4H-carborundum, Ti(Si)–F(C) center, 4H polytype, charge 0, spin 1/2, on the hexagonal site of Si and the quasi-cubic site of C, about Cs symmetry, nucleus: Si with 4 C at 1.87 to 1.90 Å, 3.25 Å from the atom with the most spin, mean of 2 alike | PBEsol on HSE06 geometries (remark: the isotropic part lacks core polarization) | isotropic ²⁹Si hyperfine parameter A_iso -9.65 MHz | ²⁹Si anisotropic HFCC A_aniso (A∥ = A_iso + 2A_aniso) -0.49 MHz
freestanding (011)-oriented Hf0.5Zr0.5O2 thin film 8 cation layers thick, cut from the ferroelectric orthorhombic Pca2_1 phase, polar c axis, alternating Hf and Zr planes, 1×2 supercell, 3 F⁻ adsorbed on the positive surface and 3 O replaced by F on the negative surface per 75 Å² cell | one-shot HSE06 on r2SCAN+rVV10 orbitals and geometries (remark: not checked against measurements; the bare film is only metastable; it may have no barrier to the lower form; only metastable) | ionization energy shift with respect to the bare film (referenced to the bulk band edge, average of both faces) 0.90 eV
WO3 in the amorphous state, reaction W-O + HCl → W-Cl + H-O of one molecule with one W-O bond, at one 1.7 Å bond picked for a low transition state, with the attacked W bonded to 5 O, and the leaving O to 1 W | PBE0-D3(BJ) on r2SCAN+rVV10 geometries (remark: barely checked against measurements; a learned potential made the glass; other bonds change too; its cells are open ones, with large voids; probably about 0.2 eV too low, to judge by coupled cluster on molecules; the search is unsure in glasses with a metal; the attacked bond doesn't fully break) | energy of the activated complex relative to the free gas and the bare glass 0.01 eV | activation energy relative to the molecule's lowest-energy state next to the bond 0.38 eV
clean RuAl(110), C atom (bonded to H and 2 C, and to Ru of the surface; one of 4 alike) of intact adsorbed benzotriazole, surface coverage 1.00 nm⁻² | r2SCAN ΔSCF on r2SCAN+rVV10 geometries (remark: not checked against measurements) | core-level C 1s binding-energy shift (relative to C bonded to H and 2 C in gaseous benzotriazole, a mean over 4 such atoms, after adding the adsorbate-free surface's work function) -1.47 eV | initial-state part of the C 1s shift (relative to C bonded to H and 2 C in gaseous benzotriazole, a mean over 4 such atoms, after adding the adsorbate-free surface's work function) 1.13 eV | final-state (screening) part of the C 1s shift (relative to C bonded to H and 2 C in gaseous benzotriazole, a mean over 4 such atoms, after adding the adsorbate-free surface's work function) -2.60 eV
a shorted capacitor of polar (Pca21) HfO2 (001) between Pd(111) electrodes, 8 cation planes thick, fcc Pd strained to fit the film, abrupt single-domain model, polarization counted from cubic fluorite | PBEsol on r2SCAN+rVV10 geometries (remark: not checked against measurements; the electrode is strained by up to 5.3%; an electrode reconstructed) | out-of-plane electric field in the film (negative when opposite to the polarization) 4.1 MV/cm
phosphorus at the coincidence-site-lattice interface between copper (111) and tantalum-terminated rock-salt TaN(111), 0.72 nm² of interface per solute atom, surface cell ratio 13:9, relative rotation 13.9°, residual TaN strain -2.3% / -2.3% | GGA-PBEsol (remark: not checked against measurements; an idealized interface, with no sites tried inside the TaN; the partner has distorted) | solute binding energy at the most stable site relative to a substitutional site in bulk Cu, negative if bound -1.13 eV
Pbcn-phase HfO2 with Sc and V substituting 3.12% and 3.12% of the cations, respectively, cell and ions relaxed to zero stress, single Hf30ScVO64 SQS cell | HSE06 on r2SCAN+rVV10 geometries (remark: not checked against measurements) | calculated E_gap (counting any defect levels) 3.62 eV
interstitial H near the SiO2/Si0.5Ge0.5(001) interface, with Si0.5Ge0.5 strained to match Si, 0.6 Å into the amorphous SiO2 from interface 1, bonded to 2 Si at charge +1, bonded to 1 Si at charge -1, Fermi level at the VBM of Si0.5Ge0.5, against H2 molecules | r²SCAN (remark: one site in one model; its rebonding leaves an atom further out short of a bond; not checked against measurements) | defect formation energy in charge state 0 1.29 eV | defect formation energy in charge state -1 1.18 eV
α-cristobalite SiO2(101) with a surface NH2 density of 4.9 nm⁻², reaction N-H* + SiH(NMe2)3 → N-SiH(NMe2)2* + HNMe2 (first ligand exchange), 1.63 nm² supercell | r2SCAN+rVV10 (remark: the surface is metastable, as it has a lower form) | post-reaction bond distance R(Si-N) of the newly formed bond 1.72 angstrom
β-Si3N4 [P63/m], Os on Si's site, charge +2, spin 1, about Cs symmetry, nucleus: Os with 4 N at 1.81 to 1.89 Å, part of the defect and with the most spin | HSE (remark: transition-metal guests' couplings missed their lab check; the ground state is unsure; much of the isotropic part may be the PAW potential's error; the PAW potential made test molecules' isotropic parts too large; the orbital term is left out, and may be large; the isotropic part lacks core polarization; in a test radical the isotropic part was over 25% off the all-electron value) | isotropic hyperfine parameter a of ¹⁸⁹Os -247 MHz
reaction Si(CH3)2(N(CH3)2)* → Si(CH3)(N(CH3)2)* + CH3* on W(110) | optB88-vdW//rev-vdW-DF2 (remark: not checked against measurements) | reaction energy relative to isolated adsorbed species, without coadsorbate interactions -0.45 eV
boron at a Σ5 (001) twist grain boundary in face-centered cubic copper, segregant areal density 1.56 nm^-2 | r²SCAN (remark: this method missed its lab check) | impurity segregation energy at its preferred segregation site, relative to its preferred site in bulk copper (negative if bound) -1.58 eV
single Ni adatom at a close-packed step on the Au(100) surface | transition-state theory on PBEsol with r2SCAN+rVV10's prefactor (remark: the same calculation in r2SCAN+rVV10 missed its lab check on barriers) | interlayer mass-transport rate per path, hopping mechanism, downward, at 25 °C 8.1e-11 s⁻¹ | interlayer mass-transport rate per path, hopping mechanism, downward, at 100 °C 3e-06 s⁻¹ | interlayer mass-transport rate per path, hopping mechanism, downward, at 250 °C 0.50 s⁻¹ | interlayer mass-transport rate per path, hopping mechanism, downward, at 400 °C 390 s⁻¹
gaseous ZrF3(OH), name: trifluoro(hydroxo)zirconium | binary-encounter-Bethe (BEB) theory on G0W0 levels//ωB97X-D3(BJ) (remark: not checked against measurements) | total cross section for ionization by electron impact at 200 eV 8.43 Å² | total cross section for ionization by electron impact at 500 eV 5.50 Å² | total cross section for ionization by electron impact at 1000 eV 3.48 Å²
F diffusion along the coincidence interface of Rh(111) with N-terminated WC-type TaN(0001), matched at 16:13 surface cells, rotated by 13.9°, TaN strained by 1.5% and 1.5% | RPBE (remark: the same calculation in r2SCAN missed its lab check; an idealized interface; some host atoms leave their sites in the lowest form; the defect probably lies lower away from the interface) | activation energy in the easiest direction minus the bulk value -0.62 eV | Qgb − Qv + E_seg (minimum over directions, E_seg < 0 for segregation) -2.65 eV
titanium(III) nitride [Fm-3m, cubic], (7 11 9) surface, unreconstructed step, vicinal (111) with Ti-terminated terraces, lowest-energy edge in PBEsol at midway chemical potentials, least-coordinated atom Ti (3 neighbours), 1 extra N atom per period compared with bulk and terraces | LDA on rescaled PBEsol geometries (remark: not checked against measurements) | E_vac − EF 4.39 eV
MFM capacitor at V = 0 (film: Pca21 Hf0.5Zr0.5O2 (001), both electrodes: TiN (111) with Ti termination), film of 8 cation layers, ordered alloy, rock-salt TiN strained to the film lattice, abrupt monodomain model, polarization zero in cubic fluorite, O deficit of 1/2 per outermost cation at the top interface, polarization pointing toward the top interface | LDA on r2SCAN+rVV10 geometries (remark: not checked against measurements; the film became distorted at an interface) | out-of-plane electric field in the film (negative when opposite to the polarization) -2.7 MV/cm
nickel monoaluminide [Pm-3m, cubic], relaxed [100] tensile loading at a fixed hydrostatic pressure of −2 GPa, stress and strain measured from equilibrium at that pressure | r²SCAN | effective elastic modulus of the slowest sound wave at tensile strain ε = 35% 10.0 GPa | effective elastic modulus of the slowest sound wave at tensile strain ε = 37.5% 1.6 GPa
clean Ru(0001), band of the rock of CH3 bonded to N (the highest in wavenumber of 3 such; one mode per cell) at the reacting site before the step NMe2* → MeN=CH2* + H* (earlier: NMe2 is adsorbed alone), cell area 1.0 nm² | r2SCAN+rVV10 (remark: such values missed their lab check in r2SCAN+rVV10) | harmonic frequency 1207 cm^-1 | harmonic frequency ω of the deuterated analog (D for H) 1057 cm^-1
GeS2 in the amorphous state, reaction S-S + H2O → S-OH + H-S of one molecule with one S-S bond, for the bond that gave the lowest TS in the search | r2SCAN+rVV10 (remark: barely checked against measurements; a learned potential made the glass; probably about 0.2 eV too low, to judge by coupled cluster on molecules) | activation energy relative to the molecule's lowest-energy state next to the bond 2.11 eV
a-Ga-Zn-O (cation ratio Ga:Zn = 1:2), O atom (bonded to 1 Ga and 2 Zn; 3.01 Å from the defect) at interstitial H (charge -1; as a hydroxyl; nearest metals Zn at 2.4 Å, Zn at 2.5 Å, Zn at 2.6 Å, Zn at 2.6 Å and Ga at 3.2 Å) | r²SCAN (remark: not checked against measurements; a learned potential made the glass; metals trap two of the electrons, and in HSE06 such forms are almost never as stable as charge +1; includes a lasting rearrangement of the glass; without the cell's charged background, about 0.2 eV higher per unit of positive charge; with the core hole its sign may differ) | O 1s XPS binding energy shift (initial-state approximation) referenced to the mean of all O sites in the defect-free film -0.44 eV | initial-state O 1s core-level binding energy shift relative to the same atom in the defect-free structure -0.13 eV
a-Ga-Zn-O (cation ratio Ga:Zn = 5:1), hydroxyl's O at an O vacancy holding two H (charge +2) | HSE06 ΔSCF on r2SCAN geometries (remark: a learned potential made the glass; without the cell's charged background, about 0.2 eV higher per unit of positive charge) | mean shift in O 1s core-electron binding energy (ΔCEBE) across 8 sites, measured from the oxygen average in the defect-free film 1.51 eV | O 1s core-level shift (CLS) from the mean O 1s BE of the defect-free film, minimum across 8 sites 0.94 eV | O 1s BE shift vs. the defect-free film's O mean (highest of 8 sites) 2.14 eV
complex of one oxygen vacancy and 2 hydrogen atoms near the interface of Si4O5N2 on Si(001), in the amorphous Si4O5N2, 4.7 Å away from interface 1 | HISS (remark: one site in one model; the defect moves or rebonds away from this site; its rebonding leaves an atom further out short of a bond; the passivant doesn't stay bonded at the defect; not checked against measurements) | passivation energy gain relative to 2 free H atoms (positive = bound), for charge +2 both with and without the added atoms 3.34 eV | passivation energy gain relative to 2 free H atoms (positive = bound), for charge +1 both with and without the added atoms 2.90 eV
monoclinic hafnium(IV) oxide [P21/c, monoclinic], Si(Hf)–S(O) center, charge +1, spin 1/2, on the O site with 4 Hf at a mean 2.20 Å, about C1 symmetry, nucleus: S with 1 Si at 2.18 Å, 1 O at 2.35 Å and 3 Hf at 2.57 to 2.76 Å, part of the defect and with the most spin | r2SCAN on HSE06 geometries (remark: this charge is never the stable one; the sign means little, as η is near 1) | e²Qq/h of ³³S -24.1 MHz
wurtzite gallium mononitride, Sn(Ga)–S(N) center, spin state with total moment 0 μB for defect charge +2 and 1 μB for defect charge +1, metastable form of the defect at charge +2 | r²SCAN (remark: the pair isn't bound at some charges; from an extrapolated curve; such barriers missed their lab check, and real ones can be far lower) | classical electron capture barrier at charge +2 from the configuration coordinate diagram 0.16 eV | Marcus barrier for electron capture in charge state +2 0.17 eV | nonradiative hole capture barrier in the Marcus approximation, charge state +1 before capture 0.89 eV
(Ca, Ti) co-doped layered hexagonal AlN with 16.7% Ca and 16.7% Ti on the cation sites, layers held flat, Al32Ca8Ti8N48 SQS supercell, one configuration, coherent with wurtzite (0001) at -3% biaxial strain | HSE06 on r2SCAN+rVV10 geometries (remark: not checked against measurements) | film energy relative to the wurtzite-type film 540.7 meV per formula unit
surface-hydroxylated (0001) α-Al2O3 (areal density of bridging OH = 15.3 nm⁻²), surface O atom (bonded to 2 Al; accepting an H bond from F, accepting an H bond from O; level with the adsorbate-free surface's top heavy atom) beside reacted atomic F (turned into HF (with H from the slab, with no bond to the surface)), surface coverage 0.73 nm⁻² | HSE06 ΔSCF on r2SCAN+rVV10 geometries (remark: its lab check passed, but had no case like this; other products may be lower; less sure, as electrons probably drifted into a level that the hole pulls down; about the mean of a spin-split line) | binding energy Eb of the oxygen 1s level with respect to the vacuum level of the surface without adsorbates (calibrated to one measured line) 533.81 eV | O 1s binding energy shift relative to the substrate peak -0.34 eV
amorphous indium gallium zinc oxide with an atomic ratio of In:Ga:Zn = 2:3:1, In atom (with a share of the trapped electrons; neighbours O at 2.19, 2.20, 2.26, 2.28 and 2.44 Å; nearest metal Ga at 3.07 Å; 1.91 Å from the defect) at an O vacancy (charge 0; the missing O was bonded to 2 In and 2 Ga; nearest metals Ga at 1.7 Å, In at 1.9 Å, Ga at 2.6 Å, In at 2.7 Å and Ga at 3.6 Å) | HSE06 ΔSCF on r2SCAN geometries (remark: not checked against measurements; a learned potential made the glass) | EB(In 3d) − ⟨EB(In 3d, defect-free film)⟩ -0.29 eV
the reaction Si2H6* → SiH3SiH2* + H* on Si-terminated tetragonal MoSi2(112) precovered with 5.6 I per nm², 1.24 nm² cell | optB88-vdW//rev-vdW-DF2 (remark: the same calculation in rev-vdW-DF2 missed its lab check on clean surfaces' barriers; the barrier may be far too high, as the path may not begin at the reactant's lowest pose; the surface itself rearranges; the layer rearranges into a higher form than its reference, and a lower one may exist; the search may have missed a lower arrangement of the layer) | transition-state energy referenced to the vapour-phase reactant 0.49 eV | ΔETS relative to the clean surface (gas-phase reference for both) 0.46 eV
single interstitial Ni atom in a-La2O3, EF at midgap | PBEsol on r2SCAN geometries (remark: not checked against measurements; a learned potential made the glass) | energetically favored charge state 1 e
a-In-Zn-O (cation ratio In:Zn = 1:5), O atom (neighbours Zn at 1.95 Å (which has 4 O), Zn at 2.02 Å (4 O), Zn at 2.03 Å (4 O), Zn at 2.34 Å (3 O); 2.5 Å from the defect) at an O vacancy holding one H (charge -1; as H on metal; the missing O was bonded to 1 In and 3 Zn; nearest metals Zn at 1.7 Å, Zn at 1.9 Å, In at 2.1 Å, Zn at 2.6 Å and Zn at 2.9 Å) | HSE06 ΔSCF on r2SCAN geometries (remark: not checked against measurements; a learned potential made the glass; it may ionize in a larger cell; metals trap two of the electrons, and in HSE06 such forms are almost never as stable as charge +1; without the cell's charged background, about 0.2 eV higher per unit of positive charge) | EB(O 1s) − ⟨EB(O 1s, defect-free film)⟩ -0.62 eV
zirconium(IV) silicate [I41/amd, tetragonal], Y(Zr)–Y(Zr) center, ground-state structure at each charge state q | DD-r2SCAN (remark: the pair may not be bound; not checked against measurements) | charge-state transition level (−/2−) referenced to the VBM 1.45 eV | dε(-1/-2)/dP, referenced to the VBM 0 meV/GPa | pressure coefficient of EC − ε(-1/-2) 27 meV/GPa